Simulation summary

Nb incorporated on the Ti sublattice (Nb(Ti)) in TiSi2 in Cmcm was studied in PBEsol on r2SCAN geometries (remark: not checked against measurements), where its solution energy (against bulk Nb and bulk Ti) equals 0.43 eV.
Within r2SCAN on r2SCAN+rVV10 geometries, W-site-doped 2H-WS2 (P63/mmc) with an atomic ratio V/(W + V) of 3.12% (5.7×10²⁰ cm⁻³) (layered bulk, neutral dopants in a periodic supercell, undoped r2SCAN+rVV10 lattice parameters, without SOC) (remark: the same calculation in HSE06 missed its lab check) is found to have a calculated change in the band gap (undoped host with as many holes in jellium) of 0.007 eV, an optical effective mass (undoped host with as many holes in jellium) of 0.767 m_e and a unscreened plasma energy (undoped host with as many holes in jellium) of 1.02 eV.
The band of the torsion of CH3 bonded to three Ru (one mode per cell) at the reacting site after the step AlMe2(OiPr) → AlMe(OiPr)* + Me* on bare Ru(0001) (1.0 nm² cell) was studied in DFT (PBEsol) (remark: such values missed their lab check in r2SCAN+rVV10; the product may have lower forms), where its harmonic wavenumber equals 495 cm-1.
Within rev-vdW-DF2, CCHN adsorbed on Co/Si-terminated CoSi2(110) is found to have a net Bader charge on the adsorbate of -2.25 e, a work function change on adsorption (one adsorbate per 1.21 nm²) of -0.04 eV and a highest harmonic wavenumber of the adsorbate of 2994 cm-1.
Within DD-PBE0 on HSE06 geometries, Ge on Al's site next to La on Al's site in alpha-Al2O3 in R-3c (charge +2, spin 1/2, about C1 symmetry, nucleus: O with 4 Al at 1.84 to 1.98 Å, 2.74 Å from the atom with the most spin) is found to have an isotropic ¹⁷O hyperfine coupling a of -4.57 MHz, an axial ¹⁷O hyperfine coupling b (A∥ = a + 2b) of -4.49 MHz, a quadrupole coupling eQVzz/h of ¹⁷O of 2.26 MHz and a net spin on the atom (in its Voronoi cell) of 0.023 electrons.
Within HSE06 hybrid DFT, Si on Hf's site next to Ti on Hf's site in monoclinic HfO2 in P21/c (charge -1, spin 1/2, about C1 symmetry, nucleus: O with 1 Ti at 2.12 Å and 3 Hf at 2.13 to 2.21 Å, 2.12 Å from the atom with the most spin) is found to have an isotropic ¹⁷O hyperfine coupling a of 2.62 MHz, an axial ¹⁷O hyperfine coupling b (A∥ = a + 2b) of -2.29 MHz, a quadrupole coupling eQVzz/h of ¹⁷O of -0.83 MHz, a field-gradient asymmetry η of 0.35, a net spin on the atom (in its Voronoi cell) of 0.016 electrons and a net p spin on the atom (in its PAW sphere) of 0.002 electrons.
Within ωB97M-V//ωB97X-D3(BJ), the gas-phase dissociative electron attachment e⁻ + Si(OMe)3(acac) → Si(OMe)3⁻ + acac (acac: acetylacetonato) (remark: not checked against measurements) is found to have a thermochemical threshold energy at 0 K of 2.96 eV.
Si diffusion along the Σ3(112)[1-10] symmetric tilt GB in fcc Cu was studied in DFT (PBEsol) (remark: the same calculation in r2SCAN missed its lab check), where its migration barrier of the pair of substitutional Si and a vacancy on Cu sites (along [1-10]) equals 0.60 eV, its migration barrier of the pair of substitutional Si and a vacancy on Cu sites (along [11-1]) equals 0.88 eV, its migration barrier of the Si interstitial or interstitialcy (along [1-10]) equals 0.48 eV and its migration barrier of the Si interstitial or interstitialcy (along [11-1]) equals 0.70 eV.